Simulation summary

gallium trifluoride (space group Im3̄)
functional: r2SCAN meta-GGA
me*: 0.50 m_e

AgRhF₆ (space group P1̄)
functional: r2SCAN meta-GGA
me*: 2.30 m_e

ZnGa₂Se₃S (space group P1)
functional: r2SCAN meta-GGA
me*: 0.20 m_e

C16H18Cl2O2Sn (space group P-1)
functional: r²SCAN+rVV10
me*: 3.80 m_e

CaAcAsH₂ (space group Cmcm)
functional: r2SCAN meta-GGA
me*: 0.35 m_e

BaCaOsO6 (space group P312)
functional: r2SCAN meta-GGA
me*: 1.60 m_e

CsScSnF₆ (space group P3)
functional: r2SCAN meta-GGA
me*: 1.50 m_e

C₂₀H₁₃ClS (space group P1̄)
functional: r²SCAN+rVV10
me*: 2.90 m_e

Sr₃CaF₈ (space group I4/mmm)
functional: r2SCAN meta-GGA
me*: 0.56 m_e

Na2CaWF8 (space group Pmmm)
functional: r²SCAN+U
me*: 1.90 m_e

V₂Te₃ (space group C2/m)
functional: r²SCAN+rVV10
me*: 4.20 m_e

LaCoO3 (space group C2/c)
functional: r²SCAN+U
me*: 1.30 m_e

La₂MgTcO₆ (space group C2/m)
functional: r2SCAN meta-GGA
me*: 3.40 m_e

Ga2PoSe4 (space group I4/m)
functional: r²SCAN+rVV10
me*: 0.28 m_e

NaLuCr₂O₈ (space group I4̄m2)
functional: r2SCAN meta-GGA
me*: 1.30 m_e

Ru₂O₅ (space group C2/m)
functional: r2SCAN meta-GGA
me*: 2.10 m_e